With r²SCAN, we obtain for the (110) surface of ThIr4Pt8 (I4/mmm) a work function of 5.77 eV.